DFT results

Task: estimate the PET-OMat-S (machine-learned potential) result for Al1 B4 Ga1 Ge2 Hf8 [Imm2] (remark: doubtful: the cells may differ in a second way, such as a distortion that only some of them made, so their differences needn't come from the stated change).
Answer: formation energy referenced to the P-6m2 phases of Hf4GaGeB2 and Hf4AlGeB2 0.491 meV atom⁻¹